According to r2SCAN, the Cu1 Ga3 Sc2 (112̄0) surface (space group P3m1) (4.2 Å film) has a work function of 4.3 eV.